Simulation summary

Formula & Case & Functional & Remark & Result \\
\hline
(2×2) phase of fcc-site O on Ir(111) at 1/4 ML coverage & surface Ir atom (bonded to O and 9 Ir, and to C of the adsorbate; 1.1 Å below the adsorbate-free surface's top heavy atom; one of 2 alike) beside intact adsorbed CH2, adsorbed at a surface density of 0.98 × 10¹⁴ per cm² & r2SCAN on r2SCAN+rVV10 geometries & partly dissociated, with a bond stretched by over 18%; at best metastable, as a reacted form is lower & Bader atomic charge q(Ir) in the electronic ground state 0.33 e; Bader atomic charge q(Ir) in the core-hole final state, hole charge counted 0.16 e \\
Ir adatom on a free-standing 1H-MoS$_2$ monolayer with a single top-side S vacancy, biaxially stretched by 2% & adsorbed from below & r2SCAN+rVV10 & - & Bader charge of Ir 0.21 e; Hirshfeld moment on Ir 0.63 μ_B; total spin moment M$_{tot}$ 1 μ_B; minimum Ir–S distance 2.21 Å; minimum Ir–Mo distance 2.64 Å \\
one Ir atom on free-standing monolayer 1H-WSe2 with a vacancy of one W and three of its Se neighbours (cut from the upper face) & where it lands from above & r2SCAN+rVV10 & - & Bader charge of Ir -0.35 e; Hirshfeld moment on Ir 0.07 μ_B; total spin moment M$_{tot}$ 1 μ_B; minimum Ir–Se distance 2.41 Å; minimum Ir–W distance 2.76 Å \\